Computed values

Q: What does PBEsol give for the band of the Si-O stretch of O bonded to Ru and Si (one mode per cell) at the reacting site after the step O-H* + Ru(EtCp)(dmpd) → O-Ru(EtCp)* + Hdmpd (dmpd = 2,4-dimethylpentadienyl) on α-cristobalite SiO2(101) with 4.9 single silanols per nm² (1.6 nm² cell) (remark: the product may have lower forms)?
A: The bond length averaged over the stretching bonds is 1.604 Å.

Q: What does rev-vdW-DF2 give for the band of the antisymmetric B-H stretch of BH2 bonded to Ge and Si (one mode per cell) at the reacting site after the step BH3(g) + H* → BH2* + H2(g) (at a surface Ge atom next to Si) on H-covered Si(001)-2×1 (2.4 nm² cell) (remark: the product may have lower forms)?
A: The bond length averaged over the stretching bonds is 1.198 Å.